H-adsorbed β-Si$_{3}$N$_{4}$(0001) (rearranged, initially bare, 18.7 atoms/nm²) (1.50 nm² cell) was studied in r2SCAN+rVV10 (remark: a rebuilt layer, which a real surface needn't reach; from a provisional projection), where its mean H-Si ICOHP (added H bonded to 1 Si) equals -6.27 eV and its mean H-Si bond order ICOBI (added H bonded to 1 Si) equals 0.88.